{"compound": "V₂SbS", "space_group": "R3m, No. 160", "method": "DFT-PBEsol", "density of electronic states g(E) within roughly 0.2 eV on either side of the Fermi level [states/eV per atom]": 1.101, "average vF [10⁵ m/s]": 2.487, "Voigt–Reuss–Hill shear modulus [GPa]": 42.94, "Young's modulus (Voigt–Reuss–Hill average) [GPa]": 116.5, "C11 [GPa]": 198.6, "C12 [GPa]": 101.0}
{"compound": "IrRh₂Al₃", "space_group": "P4/mmm, No. 123", "method": "DFT-r2SCAN", "density of electronic states g(E) within roughly 0.2 eV on either side of the Fermi level [states/eV per atom]": 0.252}
{"compound": "Nb₄InSiC₂", "space_group": "P-6m2, No. 187", "system": "keeping the Nb₄InGaC₂ lattice", "method": "BEEF-vdW", "density of electronic states g(E) within roughly 0.2 eV on either side of the Fermi level [states/eV per atom]": 0.489}
{"compound": "NbGa", "space_group": "Cmcm, No. 63", "method": "DFT-r2SCAN", "density of electronic states g(E) within roughly 0.2 eV on either side of the Fermi level [states/eV per atom]": 0.248, "average vF [10⁵ m/s]": 4.595}
{"compound": "Cu₂ZnPbTe₄", "space_group": "I-42m, No. 121", "system": "keeping the Cu₂ZnGeTe₄ lattice", "method": "DFT-r2SCAN", "density of electronic states g(E) within roughly 0.2 eV on either side of the Fermi level [states/eV per atom]": 0.214}
{"compound": "VRuCoSi₃", "space_group": "R3m, No. 160", "method": "DFT-HSE06", "density of electronic states g(E) within roughly 0.2 eV on either side of the Fermi level [states/eV per atom]": 0.382, "Voigt–Reuss–Hill shear modulus [GPa]": 58.38, "Young's modulus (Voigt–Reuss–Hill average) [GPa]": 159.3, "C11 [GPa]": 267.5, "C12 [GPa]": 183.9, "C13 [GPa]": 132.2}
{"compound": "YNiSiN", "space_group": "P4/nmm", "system": "on the lattice of LaNiSiN", "method": "DFT-PBEsol", "density of electronic states g(E) within roughly 0.2 eV on either side of the Fermi level [states/eV per atom]": 0.436}
{"compound": "Au3In", "space_group": "P4/mmm", "method": "DFT-r2SCAN", "density of electronic states g(E) within roughly 0.2 eV on either side of the Fermi level [states/eV per atom]": 0.350, "average vF [10⁵ m/s]": 10.54, "free-carrier plasma energy averaged over all directions [eV]": 8.227, "Drude plasma frequency for light polarized in the basal plane [eV]": 8.411, "ħω_p,c [eV]": 7.847, "mean ρ0 × λ over crystal directions [10⁻¹⁶ Ω m²]": 8.961}
{"compound": "ZrW2S2Se4", "space_group": "C2", "method": "rMGGAC", "density of electronic states g(E) within roughly 0.2 eV on either side of the Fermi level [states/eV per atom]": 0.659}
{"compound": "TaTiGe2Si2", "space_group": "C2", "system": "on the lattice of ZrTiGe2Si2", "method": "DFT-HSE06", "density of electronic states g(E) within roughly 0.2 eV on either side of the Fermi level [states/eV per atom]": 0.266}
{"compound": "MgZnY", "space_group": "P-62m", "method": "r2SCAN-L", "density of electronic states g(E) within roughly 0.2 eV on either side of the Fermi level [states/eV per atom]": 0.986}
{"compound": "SrScAu₂Ga₂", "space_group": "P-3m1, No. 164", "method": "WC", "density of electronic states g(E) within roughly 0.2 eV on either side of the Fermi level [states/eV per atom]": 0.465}